Calculated properties

PBEsol ΔSCF on r²SCAN+rVV10 geometries predicts that a surface O atom (bonded to Si, and to Sb of the adsorbate; 0.3 Å below the adsorbate-free surface's top heavy atom) beside the adsorbed product of the step O-Sb(NMe2)2* + H → O-Sb(NMe2)* + HNMe2 (earlier: Sb(NMe2)3 binds at O-H and loses NMe2 as HNMe2) on α-cristobalite SiO2(101) with 4.9 single silanols per nm² (coverage 0.61 per nm²) (remark: its lab check passed, but had no case like this; the product may have lower forms; less sure, as electrons probably drifted into a level that the hole pulls down) has an O 1s BE (vs. E_vac of the adsorbate-free surface, one-point calibration to experiment) of 536.87 eV and an O 1s binding energy shift relative to the substrate peak of -1.07 eV.
r²SCAN ΔSCF on r²SCAN+rVV10 geometries gives an O atom (in C5CrO5; bonded to C, and to Hf of the surface; one of 2 alike) of the adsorbed product of the step Cr(CO)6 → Cr(CO)5* + CO on hydroxyl-covered monoclinic HfO2(-111) with OH densities of 2.3 nm⁻² (terminal) and 2.3 nm⁻² (bridging) (θ = 0.76 nm⁻²) (remark: its lab check passed, but had no case like this; the product may have lower forms; less sure, as electrons probably drifted into a level that the hole pulls down) an O 1s BE (vs. E_vac of the adsorbate-free surface, one-point calibration to experiment) of 538.55 eV, an O 1s binding energy shift relative to the substrate peak of 3.34 eV and a final-state term of ΔE_B(O 1s) relative to the substrate peak of 0.60 eV.
HSE06 ΔSCF on r²SCAN+rVV10 geometries gives a surface O atom (bonded to Al, and to C of the adsorbate; 2.0 Å below the adsorbate-free surface's top heavy atom) beside reacted CF2 (split into CF (on Al and O) and F (on Al)) on amorphous Al2O3 with 7.2 F atoms/nm² (θ = 0.90 nm⁻²) (remark: its lab check passed, but had no case like this; one small patch, and a learned potential made the glass; the surface is metastable, as it has a lower form; other products may be lower) an O 1s BE (vs. E_vac of the adsorbate-free surface, one-point calibration to experiment) of 540.15 eV and an O 1s binding energy shift relative to the substrate peak of 2.43 eV.